Calculated properties

crystal, symmetry, case, method, remark, result
polar Pca2₁ ZrO2 containing Dy on 12.5% of cation sites together with compensating O-site vacancies on 3.12% of O sites, -, "zero pressure, one Zr28Dy4O62 SQS", LDA, not checked against measurements; a more distorted form of the stress-free polar phase is lower, tr(ε∞)/3 5.29
4H-SiC, P63mc, "P on Si's site next to a vacancy of C, 4H polytype, charge +2, spin 1/2, on the quasi-cubic site of C and the quasi-cubic site of Si, about C3v symmetry", r2SCAN on HSE06 geometries, -, sum of C atomic spin populations 0.30 electrons; sum of P atomic spin populations 0.35 electrons; sum of Si atomic spin populations 0.35 electrons
monoclinic HfO2, P21/c, "Sr on Hf's site, net spin 0 μB at charge 0 and 1 μB at charge -1, in a metastable form at charge -1", DD-r2SCAN, one charge is never the lowest (negative U); one vibration describes it poorly; from an extrapolated curve; such values missed their lab check, "HR factor, q = 0, starting at the q = -1 geometry 39"
reaction Ti(N(CH3)2)2Cl* + AlH(CH3)2Cl* → TiH(N(CH3)2)2Cl* + Al(CH3)2Cl* on Al-terminated Al3Ti(110), -, -, r2SCAN+rVV10//rev-vdW-DF2, this method puts whole depositions too far uphill; an adsorbate has partly split, ΔE of reaction with adsorbates at infinite separation 0.00 eV
transition state of the gas-phase reaction Si(CH3)3(NHSi(CH3)3) + SiH(OSiH3)3 → Si(CH3)3(Si(OSiH3)3) + Si(CH3)3(NH2), -, singlet path; second reactant: a molecular model of a hydride; surface modeled: silica, ωB97X-D3(BJ), -, r_Si–N (breaking bond) 1.89 angstrom; bond order (Mayer) of the Si–N bond undergoing cleavage 0.75; r_H–Si (breaking bond) 2.43 angstrom; bond order (Mayer) of the H–Si bond undergoing cleavage 0.14; length of the forming Si–Si bond 3.07 angstrom; Mayer bond order (MBO) of the Si–Si bond being formed 0.32
"near-interfacial V_O in model 2 of an amorphous SiO2/InGaZnO4 bilayer, both layers amorphous", -, "2.1 Å deep in a-InGaZnO4, measured from interface 2", HISS, one site in one model; one charge is only metastable; the glass itself may hold the carrier; a lower structure may be missing; the same calculation in HSE06 missed its lab check, (+2/0) charge transition level above the VBM of amorphous InGaZnO4 4.12 eV
OH-terminated α-cristobalite SiO2(101) with 4.9 single Si-OH groups per nm², -, "band of the scissor of CH2 bonded to two C (mixed with the antisymmetric deformation of CH3 bonded to C; one mode per cell) at the reacting site after the step O-H* + Si(nPr)Cl3 → O-Si(nPr)Cl2* + HCl, 1.6 nm² per periodic cell", r2SCAN+rVV10, the product may have lower forms, contribution of the assigned motion to the band 68 %
"initially bare Si(111), with adatoms and rest atoms (2×2), after adsorbing 10.4 H per nm²", -, "reaction 1/2 H2(g) → H(surface), 1.53 nm² cell", r2SCAN+rVV10, "this method missed its lab check on metals; a rebuilt layer, which a real surface needn't reach", "cumulative average reaction energy up to this coverage, starting from zero -0.79 eV; average reaction energy from 7.8 per nm² to this coverage -0.35 eV"